formula & symmetry & case & method & longest distance from Ga to its first shell of neighbours [Å] & mean transverse strain [%] \\
\hline
Cu2InGaO4 & C2/m & -1% uniaxial strain along [001] & DFT (r2SCAN) & 2.038 & 0.259 \\